Computed values

Task: estimate the RPBE result for Pd at the Σ9 (114)[1-10] symmetric tilt grain boundary in fcc Cu (one solute atom per 1.08 nm²) (remark: the same calculation in r2SCAN missed its lab check).
Answer: minimum segregation energy over all sites, relative to a substitutional site in bulk Cu (negative if bound) -0.25 eV

Q: What does ωB97M-V//r2SCAN+rVV10 give for the etch step (*O)2Si(OH)2 + HF(g) + HF(g) → (*O)2SiF(OH) + HF(g) + H2O(g) (HF replacing OH, with a second HF as the proton's relay) on amorphous SiO₂ (4.1 OH/nm²) (one Si at the site coordinated before the step to O at 1.60, 1.63, 1.64 and 1.64 Å, 1.45 nm² simulation cell) (remark: r2SCAN+rVV10 missed its lab check on barriers; a higher saddle may lie on the way; one patch of a glass that a learned potential made; one site of one small amorphous model; the surface is metastable, as it has a lower form)?
A: The activation energy from the adsorbed state is 0.76 eV, the transition-state energy vs. reactants at infinite separation is -0.36 eV, the reverse barrier from the adsorbed products is 0.67 eV and the overall activation energy with desorption included, taken as the largest climb from any state to a later one is 0.91 eV.

Q: What does LAK with a full core hole on r2SCAN geometries give for an O atom (neighbours Ga at 1.84 Å (which has 4 O), Zn at 1.87 Å (3 O), Zn at 1.91 Å (4 O); 3.33 Å from the defect) at an O vacancy (charge 0; the missing O was bonded to 2 In and 1 Zn; nearest metals In at 1.9 Å, Zn at 2.3 Å, Zn at 2.6 Å, In at 2.7 Å and Zn at 3.2 Å) in a-In–Ga–Zn–O with cation ratio In:Ga:Zn = 2:1:2 (broadened by 1 eV, energy scale aligned to the experimental peak of ZnO) (remark: not checked against measurements; a learned potential made the glass; it may ionize in a larger cell)?
A: The O K-edge absorption cross section at the 1st of 3 peaks is 0.82 Mb, the X-ray absorption cross-section σ at the 2nd of 3 O K-edge peaks is 0.85 Mb and the oxygen K-edge X-ray absorption cross section at peak 3 of 3 is 0.45 Mb.

Q: What does HSE06 (partly with r2SCAN force constants) + T-matrix and Boltzmann transport give for Ba replacing In in bixbyite In₂O₃ in Ia-3, No. 206 (In site with S₆ symmetry, charge state -1, free-carrier scattering neglected, defect concentration 1 × 10²⁰ cm⁻³) (remark: the same calculation in r2SCAN missed its lab check on dopants that give free carriers; the defect's scattering is probably a little low; rough, as an atom is too loosely held to be harmonic)?
A: The phonon thermal conductivity at room temperature with defect-induced force-constant changes but no mass difference is 10.0 W/m·K.

Task: estimate the PBEsol on HSE06 geometries result for Ir in an interstitial position in corundum (Al₂O₃) (charge +2, spin 1/2, about Ci symmetry, nucleus: O with 4 Al at 1.85 to 1.99 Å, 4.68 Å from the atom with the most spin, mean of 2 alike).
Answer: isotropic ¹⁷O hyperfine constant A_iso -6.68 MHz, electron–nuclear dipolar coupling constant T for ¹⁷O (A∥ = A_iso + 2T) -1.12 MHz, quadrupolar coupling constant χ of oxygen-17 2.14 MHz and spin-up minus spin-down electron count in the atom's Voronoi cell 0.007 electrons

Task: estimate the r2SCAN result for As replacing O in anatase TiO₂.
Answer: displacement of As from the lattice site in charge state +7 2.33 Å

Task: estimate the LDA result for polar orthorhombic (Pca21) HfO2 with Y on 6.25% of the cation sites and compensating vacancies on 1.56% of the O sites ((001) film at +1% biaxial strain, one quasi-random Hf30Y2O63 cell, uniform polarization reversal with the polar and spacer layers swapping roles) (remark: the same calculation in r2SCAN+rVV10 missed its lab check; real films switch at far lower fields).
Answer: intrinsic switching field from the maximum slope of the energy path, forward 22.7 MV/cm and backward-switching intrinsic Ec, from the steepest gradient of the energy–polarization path 19.6 MV/cm

Task: estimate the r2SCAN on r2SCAN+rVV10 geometries result for the reaction Si-O + HCl → Si-Cl + H-O of one molecule with one Si-O bond in Al₂SiO₅ in non-crystalline form (one scissile bond (1.6 Å, chosen for a low TS), attacked Si center bound to 4 O, leaving-group O to 1 Si and 1 Al at 115° to the scissile bond) (remark: the same calculation in r2SCAN+rVV10 missed its lab check on reaction energies; a learned potential made the glass; other bonds change too; the search is unsure in glasses with a metal; the molecule falls apart with no barrier; the attacked bond doesn't fully break).
Answer: reaction energy relative to the gas-phase molecule and the pristine glass (negative = exothermic) 0.71 eV

Task: estimate the r2SCAN result for Si on Zn's site with added H near the interface of amorphous Al2O3 on ZnO(11-20) (distance from interface 1 into the ZnO: 2.4 Å) (remark: one site in one model; this method missed its lab check).
Answer: r(O-H) at charge +3 0.982 Å, O-H stretch harmonic vibrational frequency in the +3 charge state 3373 cm⁻¹, anharmonic O–H stretching frequency, charge state +3 3095 cm⁻¹, harmonic ω(O-D) at charge state +3 2456 cm⁻¹ and ν_anh(O-D), charge +3 2309 cm⁻¹

Task: estimate the r2SCAN result for an In atom (bonded to 5 O; 2.63 Å from the defect) at interstitial H (charge +1; as a hydroxyl; nearest metals Ga at 2.4 Å, In at 2.6 Å, Ga at 2.7 Å, Zn at 2.9 Å and Ga at 3.2 Å) in a-In–Ga–Zn–O with cation ratio In:Ga:Zn = 1:3:2 (remark: not checked against measurements; a learned potential made the glass; without the cell's charged background, about 0.2 eV higher per unit of positive charge; with the core hole its sign may differ).
Answer: initial-state In 1s core-level binding energy shift relative to the In average in the defect-free film 0.14 eV and In 1s binding energy shift without final-state effects, relative to the same atom in the absence of the defect 0.17 eV

Task: estimate the r2SCAN result for an In atom (bonded to 5 O; 3.93 Å from the defect) at interstitial H (charge -1; as a hydroxyl; nearest metals In at 2.4 Å, In at 2.6 Å, Zn at 2.7 Å, Zn at 2.7 Å and In at 2.8 Å) in amorphous InZnO_x (In/Zn = 2/1) (remark: not checked against measurements; a learned potential made the glass; it may ionize in a larger cell; metals trap two of the electrons, and in HSE06 such forms are almost never as stable as charge +1; without the cell's charged background, about 0.2 eV higher per unit of positive charge; with the core hole its sign may differ).
Answer: initial-state In 1s core-level binding energy shift relative to the In average in the defect-free film 0.06 eV and In 1s binding energy shift without final-state effects, relative to the same atom in the absence of the defect -0.15 eV

Task: estimate the r2SCAN result for an O atom (bonded to 2 Ga and 1 Zn; 3.19 Å from the defect) at an O vacancy (charge +2; the missing O was bonded to 1 In, 1 Ga and 1 Zn; nearest metals Zn at 2.5 Å, In at 2.8 Å, Ga at 2.9 Å, Ga at 3.2 Å and Zn at 3.3 Å) in a-In–Ga–Zn–O with cation ratio In:Ga:Zn = 1:2:1 (remark: such values missed their lab check; a learned potential made the glass).
Answer: NQCC C_Q for ¹⁷O 3.77 MHz and EFG tensor asymmetry 0.68

Task: estimate the r2SCAN result for Cd migration by the vacancy mechanism in TiC in Fm-3m (on C's site, paired with a vacancy of C).
Answer: Bader charge on Cd at the saddle point -0.15 e, μ(Cd) at the transition state 0 μ_B, relaxation volume at the saddle point 21.9 Å^3, closest Cd-C contact in the saddle-point configuration 2.29 Å and closest Cd-Ti contact in the saddle-point configuration 2.44 Å

Q: What does PBEsol on HSE06 geometries give for Al on Si's site next to Al on Si's site in ZrSiO4 in I41/amd (charge -1, spin 1/2, about Cs symmetry, nucleus: Al with 4 O at 1.73 Å, part of the defect, 3.3 Å from the atom with the most spin) (remark: this charge is never the stable one; the isotropic part lacks core polarization)?
A: The a_iso(²⁷Al) is -5.82 MHz and the ²⁷Al dipolar hyperfine coupling b (A∥ = a_iso + 2b) is 0.28 MHz.

Q: What does RPBE on r2SCAN geometries give for Os replacing B in ZrB₂ in P6/mmm, No. 191 (remark: not checked against measurements; may not be converged with the cell's size)?
A: The solution energy of Os relative to bulk Os and bulk B is 6.26 eV.

Q: What does r2SCAN+rVV10 give for a 5-atom Re cluster on β-Si3N4(10-10) with 4.5 NH2 and 4.5 NH per nm² (lowest heaped or upright form) (remark: may include a change of the surface itself)?
A: The minimum Re-Re interatomic distance in the cluster is 2.27 Å, the nearest-neighbor distance to a surface N atom is 2.22 Å, the cluster net charge from Bader analysis is -0.04 e, the cluster net spin magnetic moment from Hirshfeld analysis is 1.1 μ_B and the adhesion energy relative to the free cluster frozen in its supported geometry (positive = bound) is 5.55 eV.

Q: What does r2SCAN ΔSCF give for the O atom (of those within 4 Å) whose 1s level changes most at an O vacancy holding one H (charge +1) in amorphous InZnO_x (In/Zn = 1/3) (remark: not checked against measurements; a learned potential made the glass; some sites aren't minima in HSE06; some sites include a lasting rearrangement of the glass)?
A: The 1σ spread of the O 1s core-level binding-energy shift over 21 sites is 0.31 eV.

Task: estimate the HSE06 result for Na replacing Al in zinc-blende AlP in F-43m, No. 216.
Answer: displacement of Na from the lattice site in charge state +1 0.12 Å

Q: What does r2SCAN give for Mg at the coincidence interface of Rh(111) with β-Si3N4(0001) (one solute atom per 1.56 nm², matched at 25:3 surface cells, rotated by 30°, Si3N4 strained by 2% and 2%) (remark: not checked against measurements; an idealized interface, with no sites tried inside the Si3N4)?
A: The minimum segregation energy over all sites, relative to a substitutional site in bulk Rh (negative if bound) is -0.92 eV.

Q: What does LC-ωPBE give for a Ge dangling bond backed by two Si and one Ge near the interface of SiO₂ on relaxed Si₀.₅Ge₀.₅(001) (0.5 Å into the Si0.5Ge0.5 from interface 2, total charge 0, reaction: Ge• + HCl → Ge-Cl + H) (remark: one path at one site in one model; a route with other bond changes is lower; the released atom ends up bonded, not free; not checked against measurements)?
A: The transition-state energy, ETS, with the bare neutral dangling bond and HCl in the gas phase as the energy zero is 1.90 eV.

Task: estimate the LAK ΔSCF on r2SCAN geometries result for an In atom (neighbours O at 2.06, 2.13, 2.25 and 2.54 Å; H at 1.71 Å; nearest metal Zn at 3.05 Å; 1.71 Å from the defect) at an O vacancy with one H 2.8 Å away (charge -1; as H on metal; the missing O was bonded to 4 In; the metals nearest to the vacant site are In at 1.7 Å, In at 2.0 Å, In at 2.2 Å, In at 2.4 Å and Ga at 3.4 Å) in a-In–Ga–Zn–O with cation ratio In:Ga:Zn = 3:2:1 (remark: not checked against measurements; a learned potential made the glass; it may ionize in a larger cell; metals trap two of the electrons, and in HSE06 such forms are almost never as stable as charge +1; without the cell's charged background, about 0.2 eV higher per unit of positive charge).
Answer: ΔBE(In 3d) relative to the In mean in the defect-free film -0.17 eV

Q: What does r2SCAN+rVV10 with HSE06 band edges give for Li in an interstitial position in InSb-I (under the most favourable growth conditions for the dopant, Δμ_Li = -0.84 eV relative to the elemental phase) (remark: an unsure finite-size correction; a lower state may be missing; not checked against measurements)?
A: The E_form at the VBM (q = +1) is -0.31 eV and the defect formation energy with EF halfway between the VBM and CBM is -0.13 eV.

Task: estimate the r2SCAN-D4/SMD//B3LYP-D4 with 12 explicit outer waters result for the aqueous equilibrium [Hf(OH)4(H2O)2] + C6H13NO4 ⇌ [Hf(C6H10NO4)(OH)(H2O)2] + 3 H2O (ligand, in any protonation state: bicinate) (remark: not checked against measurements, and ωB97M-V/SMD's mean absolute error on binding constants is 2.5 log units).
Answer: log10 equilibrium constant (25 °C) 7.3

Q: What does HSE06 on r2SCAN geometries give for an O atom (bonded to 3 Ga; 2.44 Å from the defect) at an O vacancy holding two H (charge +2; as one H on metal and a hydroxyl; the missing O was bonded to 3 Ga; nearest metals Ga at 1.9 Å, Ga at 2.2 Å, Ga at 2.3 Å, In at 3.5 Å and Ga at 3.7 Å) in amorphous In-Ga oxide (In:Ga = 1:5) (remark: such values missed their lab check; a learned potential made the glass)?
A: The NQCC C_Q for ¹⁷O is 4.83 MHz.

Q: What does r2SCAN+rVV10 on rescaled r2SCAN geometries give for Cl bound to the C vacancy in Ta₂C in P-3m1, No. 164 (Cl coordinated by 6 Ta, vacancy formation energy included, Cl referenced to Cl₂ gas and removed C to elemental C) (remark: not checked against measurements)?
A: The solution energy E_sol excluding zero-point energy is 4.46 eV and the solution energy including r2SCAN zero-point energy is 4.52 eV.

Q: What does rev-vdW-DF2//r2SCAN+rVV10 give for the reaction NH2N(CH3)2(g) → NH2* + N(CH3)2* (dissociative adsorption; NH2 goes to the Al rest atom and N(CH3)2 to the Al adatom) at an adatom and the nearest rest atom (bare Al and bare Al) on clean AlN(0001)-2×2 with Al adatoms (1.00 nm² cell) (remark: not checked against measurements)?
A: The reactant adsorption energy (negative if bound) is -1.66 eV and the product energy relative to the isolated reactants is -4.38 eV.

Q: What does harmonic transition-state theory on rev-vdW-DF2 give for the reaction Si2H6* → SiH3SiH2* + H* on Si-terminated MnP-type RhSi(011) (axes b < a < c) (remark: this method missed its lab check on barriers; further bonds break past the saddle)?
A: The log10 of the forward rate constant in s⁻¹ at 200 °C is 13.0, the log10 of the forward rate constant in s⁻¹ at 300 °C is 13.1 and the log10 of the forward rate constant in s⁻¹ at 400 °C is 13.1.

Task: estimate the B2GP-PLYP-D3(BJ)//ωB97X-D3(BJ) result for the gas-phase ion-pair formation e⁻ + TeMe(NiPr2) → Te(NiPr2)⁺ + CH3⁻ + e⁻ (remark: not checked against measurements; a ground state's spin is unsure).
Answer: minimum energy thermochemically required for the reaction at 0 K 9.03 eV

Task: estimate the rev-vdW-DF2 result for an ordered monolayer of the sulfonic acid C6H6O3S (R-SO3H → RSO3* + H*, R = phenyl, H* on a surface anion) on adsorbate-free hexagonal-phase La₂O₃(0001) (remark: this kind of calculation missed its lab check; at one density or more, includes a rearrangement of the surface).
Answer: most favourable monolayer density in terms of energy per molecule (of 2.99, 3.74 and 4.99) 3.74 molecules/nm²

Q: What does HSE06-D3(BJ)//r2SCAN+rVV10 give for the reaction O-H* + InMe2(dmp) → O-InMe(dmp)* + CH4 (first ligand exchange; dmp = 3-dimethylaminopropyl) on amorphous InGaZnO₄ surface with 6.9 OH groups per square nanometer (1.16 nm² surface cell) (remark: one patch of a glass that a learned potential made)?
A: The calculated thin-slab Eg including surface states prior to reaction is 3.00 eV, the position of the slab's highest filled level on the vacuum scale prior to the reaction step is -6.69 eV, the vacuum-aligned lowest empty level of the slab before the surface reaction is -3.68 eV, the calculated energy gap of the thin slab including surface states at the reaction's saddle point is 2.45 eV, the calculated electronic gap of the thin slab model with its surface states following the reaction and release of any volatile product is 2.80 eV and the top of the slab's occupied states referenced to vacuum after the step once any gaseous product has left is -5.93 eV.

Q: What does r2SCAN on r2SCAN+rVV10 geometries give for a C atom (bonded to H and 2 C; one of 4 alike) of intact adsorbed MgCp2 on bare (-111) surface of monoclinic HfO₂ (surface coverage 0.76 nm⁻²) (remark: partly dissociated, with a bond stretched by over 18%)?
A: The net Bader charge of the carbon atom in the ground state is -0.19 e, the final-state partial charge on C from Bader analysis, including the charge of the core hole is -1.27 e, the Bader electrons gained by the adsorbate upon core-hole creation (overestimates the charge transfer) is 0.20 and the spread of initial-state C 1s binding-energy shifts over like sites (maximum minus minimum) is 0.11 eV.

Q: What does binary-encounter-Bethe (BEB) theory on G0W0 levels//ωB97X-D3(BJ) give for gaseous Si(NiPr2) (name: (diisopropylamido)silicon) (remark: not checked against measurements)?
A: The electron-impact ionization rate constant (Maxwellian EEDF, Te = 2 eV) is 1.5e-15 m³/s, the electron-impact ionization rate constant (Maxwellian EEDF, Te = 3 eV) is 8e-15 m³/s, the electron-impact ionization rate constant (Maxwellian EEDF, Te = 5 eV) is 4e-14 m³/s and the electron-impact ionization rate constant (Maxwellian EEDF, Te = 10 eV) is 1.8e-13 m³/s.